- K2Mg2(SO4)3 (P213): r2SCAN shifted to the HSE06 gap refractive index at long wavelengths 1.56, electronic permittivity 2.44, refractive index at 589 nm 1.57, Abbe number 90, onset of direct absorption at 1 per μm 9.14 eV, calculated onset above band gap 1.45 eV; vs experimental value: refractive index = 1.53 (langbeinite, at 589 nm, isotropic)